With r²SCAN, we obtain for Sr2Au2Ge (space group C2/m) an average volume of strontium atoms by Bader partitioning of 20.4 Å^3, an average volume of gold atoms by Bader partitioning of 34.3 Å^3 and an average volume of germanium atoms by Bader partitioning of 27.7 Å^3.

With r²SCAN, we obtain for Cu$_{2}$Zn$_{6}$Al (space group #12) an average volume of copper atoms by Bader partitioning of 14.9 Å^3, an average volume of zinc atoms by Bader partitioning of 14.1 Å^3 and an average volume of aluminum atoms by Bader partitioning of 11.2 Å^3.

Calculations on Sr$_{2}$AgAu$_{4}$Sb$_{3}$ (space group #115) with r2SCAN+rVV10 yield an average volume of strontium atoms by Bader partitioning of 20.0 Å^3, an average volume of silver atoms by Bader partitioning of 21.1 Å^3, an average volume of gold atoms by Bader partitioning of 26.0 Å^3 and an average volume of antimony atoms by Bader partitioning of 26.2 Å^3.

Calculations on Ca$_{2}$ThPuN$_{4}$ (space group #10) with r²SCAN yield an average volume of calcium atoms by Bader partitioning of 12.7 Å^3, an average volume of thorium atoms by Bader partitioning of 18.6 Å^3, an average volume of plutonium atoms by Bader partitioning of 17.2 Å^3 and an average volume of nitrogen atoms by Bader partitioning of 16.7 Å^3.

With r2SCAN+rVV10, we obtain for Fr$_{2}$CuMnS$_{4}$ (space group #70) an average volume of francium atoms by Bader partitioning of 41.5 Å^3, an average volume of copper atoms by Bader partitioning of 13.1 Å^3, an average volume of manganese atoms by Bader partitioning of 10.3 Å^3 and an average volume of sulfur atoms by Bader partitioning of 31.8 Å^3.

Calculations on NaBaP (space group P-62m) with r2SCAN+rVV10 yield an average volume of sodium atoms by Bader partitioning of 10.4 Å^3, an average volume of barium atoms by Bader partitioning of 29.8 Å^3 and an average volume of phosphorus atoms by Bader partitioning of 43.9 Å^3.

With r²SCAN, we obtain for PtAg$_{3}$Au$_{4}$ (space group #71) an average volume of platinum atoms by Bader partitioning of 18.1 Å^3, an average volume of silver atoms by Bader partitioning of 15.9 Å^3 and an average volume of gold atoms by Bader partitioning of 18.1 Å^3.

Calculations on PdC$_{10}$N$_{2}$H$_{8}$Br$_{2}$Cl$_{2}$ (space group #2) with r2SCAN+rVV10 yield an average volume of nitrogen atoms by Bader partitioning of 11.9 Å^3, an average volume of hydrogen atoms by Bader partitioning of 6.1 Å^3, an average volume of palladium atoms by Bader partitioning of 18.7 Å^3, an average volume of carbon atoms by Bader partitioning of 10.4 Å^3, an average volume of bromine atoms by Bader partitioning of 34.7 Å^3 and an average volume of chlorine atoms by Bader partitioning of 31.0 Å^3.